Calculations on Na2La2SbCl5 [I4/mmm] (at 0.5 GPa) with evGW@r2SCAN yield a calculated Eg (direct) of 0.350 eV.

Calculations on orthorhombic Pb4S3Te [No. 38] with r2SCAN yield a cell length a of 4.319 Å, a lattice parameter b of 12.25 Å, a lattice constant c of 8.754 Å, a density of 7.549 g/cm³ and a mean distance to the closest neighbouring atom of 2.944 Å.